First-principles data

RbK2NbO4 (space group I-42m), (100) surface, 5.9 Å film by hybrid DFT (HSE06) (remark: doubtful: it includes the strain energy of another functional's geometry) -> surface formation energy 0.32 J/m2
Ge7Si (space group P-4m2), neutral Si interstitial, 32-atom cell by AM05 -> calculated energy of the lowest unoccupied state relative to the highest occupied state 0.000 eV
MgSc2Pd3 (space group P-3m1), (10-10) surface, 7.9 Å film by DFT (PBEsol) -> density of states within about 0.2 eV of the Fermi energy 0.710 states/eV per atom
CaPd$_4$Ga$_6$ (space group P$\bar{6}$m2, hexagonal) by DFT (r2SCAN) -> density of states within about 0.4 eV of the Fermi energy 0.340 states/eV per atom
In$_2$GaN$_3$ (space group P31m, trigonal), neutral In-on-Ga antisite, 36-atom supercell, referenced to the pure elements by DFT (LDA) (remark: doubtful: it includes the strain energy of another functional's geometry) -> formation enthalpy 0.93 eV
Cu2HgSiS4 (space group Pmn21), Nb substituting for Si, 1 in 4 by PBEsol+DMFT -> largest local d moment surviving at long times in the paramagnet 0.743 μB, maximum short-time (τ = 0) d-shell moment 1.746 μB
ScAl$_3$C$_3$ (space group P6$_3$/mmc, hexagonal), Pb replacing Sc, 1 out of 6 by mBEEF -> calculated maximum gap around the Fermi energy 0.248 eV, calculated energy of the lowest unoccupied state relative to the highest occupied state 0.000 eV
FeRuPd6Ni4 (space group C2/m) by HSE12 -> density of states within about 0.4 eV of the Fermi energy 0.305 states/eV per atom, DOS spin polarization near E$_F$ -43.40 %, largest atomic spin magnetic moment 3.715 μB, energy relative to the composition-weighted average of FePd$_3$Ni$_2$ and RuPd$_3$Ni$_2$ in their Cmmm forms -248.1 meV/atom
HfNi$_2$Si$_3$ (space group C2/m, monoclinic), neutral Hf interstitial, 48-atom supercell, referenced to the pure elements by r²SCAN+rVV10 -> formation enthalpy 3.71 eV
ScIrO4 (space group P21/c), (001) surface, 10.5 Å film by WC (remark: doubtful: it includes the strain energy of another functional's geometry) -> surface formation energy 1.41 J/m2
Fe2Sb3 (space group R-3c), (10-11) surface, 10.4 Å film by DFT (PBEsol) -> net magnetic moment μ 0.44 μ_B/atom
(10$\bar{1}$0) Ti$_2$TaRu$_6$Al$_3$ surface (space group P$\bar{3}$m1, trigonal), 7.4 Å thick by hybrid DFT (HSE06) -> work function 4.08 eV
ScRhPtIn (space group I$\bar{4}$m2, tetragonal) by HSE12s -> density of states within about 0.2 eV of the Fermi energy 0.225 states/eV per atom, mean magnitude of the group velocity on the Fermi surface 9.032 10⁵ m/s
PtNiCu$_6$ (space group C2/m, monoclinic) by DFT (PBEsol) -> mean atomic volume 11.7 Å3/atom
(11$\bar{2}$0) HoCd$_2$ surface (space group P6/mmm, hexagonal), 9.8 Å thick by DFT (PBEsol) (remark: doubtful: the run may have ended in a false, metastable or unconverged electronic or spin state) -> surface formation energy 1.07 J/m2
Pd$_2$AuZn, (110) thin film, about 9 Å thick, with silver in place of the outermost gold by vdW-DF3-opt2 -> work function 5.01 eV
SrCu2SiS4 (space group I-42m), (100) surface, 12.3 Å film by hybrid DFT (HSE06) -> surface formation energy 0.36 J/m2
(100) Ag$_2$HgSI$_2$ surface (space group Cmc2$_1$, orthorhombic), 20.3 Å thick by r²SCAN+rVV10 -> surface formation energy 0.27 J/m2
Sc$_2$FePt (space group P4/mmm, tetragonal) by hybrid DFT (HSE06) -> density of states within about 0.2 eV of the Fermi energy 0.204 states/eV per atom
Mg$_5$Au$_4$Ge (space group P4/mmm, tetragonal) by HISS -> calculated energy gap 0.00 eV
CuTi$_2$O$_5$ (space group C2/c, monoclinic), neutral Cu vacancy defect, 32-atom supercell, referenced to the pure elements by DFT (PBEsol) -> formation enthalpy 1.91 eV
aluminum antimonide (AlSb) (space group F$\bar{4}$3m, cubic) by DFT (LDA) -> calculated maximum gap around the Fermi energy 1.125 eV, calculated energy of the lowest unoccupied state relative to the highest occupied state 1.125 eV; vs measured: band gap 1.6 eV (300 K)
Li$_2$CuRhO$_4$ (space group P2/m, monoclinic), neutral Rh vacancy defect, 32-atom supercell, referenced to the pure elements by SevenNet-0 (machine-learned potential) -> formation enthalpy 2.54 eV
SrAgCuGe$_2$ (space group F222, orthorhombic) by DFT (PBEsol) -> density of states within about 0.4 eV of the Fermi energy 0.339 states/eV per atom